Calculated properties

Formula; System; Method; Remark; Bader partial charge on the reacting Zr atom in the transition-state structure [e]; Bader partial charge on the reacting O atom in the transition-state structure [e]; Bader partial charge on the reacting Mo atom in the transition-state structure [e]; Bader partial charge on the reacting Cl atom in the transition-state structure [e]
hydroxylated m-ZrO2(-111) with 4.5 bridging OH/nm²; "reaction MoCl5 → MoCl4* + Cl* at a full inhibitor layer of aniline (bound by aniline + OH* → C6H6N* + H2O; 2.3 per nm²), surface cell area 1.33 nm²"; r²SCAN+rVV10; "an unconfirmed saddle; other bonds change too"; 2.69; -0.82; 2.17; -0.72